Formula, System, Method, Remark, Result
gas-phase dissociative electron attachment e⁻ + TaCl4(OMe) → TaCl4⁻ + OCH3, -, PBE0-D3(BJ)//ωB97X-D3(BJ), not checked against measurements; a ground state's spin is unsure, thermodynamic threshold energy at 0 K 2.13 eV
fcc Cu(111) / 1 atomic plane of hcp Ru(0001) / fcc Cu(111) junction, "bottom-up layer order, 13:12:13 surface meshes in the common cell, largest strain 1.8%, in-plane misorientation of close-packed rows 16° between layers 1 and 2 and 16° between layers 2 and 3, crystal axes of the two leads aligned", DFT (PBEsol), the same calculation in r2SCAN missed its lab check; an idealized interface; a layer is distorted or partly rebuilt; a lower structure may exist, Wad of the Ru/upper Cu interface 3.88 J/m2